First-principles data

Formula & Symmetry & System & measured & Functional & E_vac − E_CBM [eV] \\
\hline
2H-silicon carbide & P6₃mc & (10-10)-oriented surface, 13.3 Å film, hydrogen-capped & - & HSE06@PBE & 2.00 \\
wurtzite gallium phosphide & - & (10-10)-oriented surface, 10.1 Å film & GaP (F-43m): electron affinity = 3.7 eV & PBE+D3(BJ) & 3.70 \\